| compound | space group | functional | remark | alloy formation enthalpy from the P-6m2 parent compounds Ga2TeSe and Ga2TeS [meV per atom] |
|---|---|---|---|---|
| Ga8 S1 Se3 Te4 | P3m1, no. 156 | PBE+D3(BJ) | doubtful: the cell and its end members may not have kept one structure | 1.220 |